When TaVIr2O8 [Immm] (+1% biaxial strain in the (001) plane) is calculated with r2SCAN, the longest distance from Ir to its first shell of neighbours is 2.024 Å and the strain normal to the (001) plane is -0.396 %.

We ran r2SCAN on Ti3CoIr2Al6 [Cmmm] (at 5 GPa) and found that its longest distance from Ir to its first shell of neighbours is 2.882 Å and its change in volume is -2.966 %.

When IrAl5 [Pmmm] is calculated with r2SCAN, the longest distance from Ir to its first shell of neighbours is 2.862 Å.

We ran r2SCAN on alpha-VIr [Cmmm] (+1.2% uniaxial strain along [010]) and found that its longest distance from Ir to its first shell of neighbours is 2.959 Å and its mean transverse strain is -0.383 %.

We ran r2SCAN on orthorhombic MgIr3 [Imm2] (under 6 GPa) and found that its longest distance from Ir to its first shell of neighbours is 2.789 Å and its change in volume is -2.092 %.

We ran r2SCAN on orthorhombic Ir2In2B [Immm] (under 3 GPa) and found that its longest distance from Ir to its first shell of neighbours is 2.115 Å and its change in volume is -1.759 %.

When orthorhombic CoIrGe2 [Pmn21] is calculated with r2SCAN, the longest distance from Ir to its first shell of neighbours is 3.095 Å.

When monoclinic CsRb2Ir3S6 [Cm] (biaxially strained by +2% in the (001) plane) is calculated with HSE06, the longest distance from Ir to its first shell of neighbours is 2.446 Å and the strain normal to the (001) plane is -1.354 %.